{"formula": "ordered Sb8Te0.5Se2.5", "sg": "P2/m", "xc": "r2SCAN+rVV10", "heat of formation [eV/atom]": -0.1}
{"formula": "Fr2NiH2F2", "sg": "Fmmm", "xc": "PBEsol", "heat of formation [eV/atom]": -1.2}
{"formula": "Y4RhAl", "sg": "F-43m", "xc": "PBEsol", "heat of formation [eV/atom]": -0.5}
{"formula": "In5GaTeSe5", "sg": "Cm", "case": "sheet, 1 layer", "xc": "SCAN", "remark": "doubtful: it includes the strain energy of another functional's geometry", "heat of formation [eV/atom]": -0.6}
{"formula": "PdNiCuIn2", "sg": "P3m1", "xc": "PBEsol", "heat of formation [eV/atom]": -0.2}
{"formula": "PbCdSn2S4", "sg": "Imma", "xc": "HSE06", "remark": "doubtful: it includes the strain energy of another functional's geometry", "heat of formation [eV/atom]": -0.4}
{"formula": "Hf6Zn7", "sg": "R-3m", "xc": "PBEsol", "heat of formation [eV/atom]": -0.2}
{"formula": "Pd5SnTe2", "sg": "I4/mmm", "case": "sheet, 1 layer", "xc": "r2SCAN+D3(BJ)", "heat of formation [eV/atom]": -0.4}
{"formula": "Sr2Bi2O2S3", "sg": "C2/m", "xc": "SOGGA11", "remark": "doubtful: it includes the strain energy of another functional's geometry", "heat of formation [eV/atom]": -1.3}
{"formula": "LuCuSi", "sg": "P63/mmc", "xc": "r2SCAN", "heat of formation [eV/atom]": -0.7}
{"formula": "La2Pd6Al", "sg": "P-3m1", "xc": "r2SCAN+SOC", "remark": "doubtful: it includes the strain energy of another functional's geometry", "heat of formation [eV/atom]": -0.9}
{"formula": "Zr2VAuN", "sg": "P4/mmm", "xc": "r2SCAN", "heat of formation [eV/atom]": -1.0}